Simulation summary

Sr3LaMg4 (#123) | r²SCAN | spectral position of the reflectivity minimum 410 nm | reflectance at the local minimum of the reflection spectrum 51 %
Mg5Ag5Zn2 (#166) | r²SCAN | spectral position of the reflectivity minimum 580 nm | reflectance at the local minimum of the reflection spectrum 57 %